DFT results

Crystal; Symmetry; Functional; Result
Co2ZnSi; P4/mmm; PET-OMat-S (machine-learned potential); "elastic modulus C44 115.8 GPa; highest Γ-point phonon frequency of the simulation cell 383.5 1/cm; polycrystalline Poisson's ratio ν (Hill average) 0.295; longitudinal acoustic velocity (polycrystalline average) 6.135 km/s; polycrystalline transverse sound velocity 3.310 km/s; Debye temperature from elastic wave velocities 491.2 K"
EuLiTeH; P4/nmm; DFT-r2SCAN; "elastic modulus C44 34.11 GPa; highest Γ-point phonon frequency of the simulation cell 872.8 1/cm; highest spin magnetic moment among all atomic sites 6.795 Bohr magnetons; polycrystalline Poisson's ratio ν (Hill average) 0.210; longitudinal acoustic velocity (polycrystalline average) 3.500 km/s; polycrystalline transverse sound velocity 2.120 km/s"